Simulation summary

| formula | case | functional | remark | removal energy (at the easiest site found, with any ligands taken from the surface) [eV] |
|---|---|---|---|---|
| AlN(0001) with 4.0 × 10¹⁴ HF/cm² adsorbed on an initial termination of 75% Al–NH₂ and 25% Al–NH₃ | removal of one surface atom as AlF3(g), A = 1.00 nm² per surface cell | RPBE//r2SCAN+rVV10 | not checked against measurements; an upper bound; the polar slab has an unscreened field | 6.44 |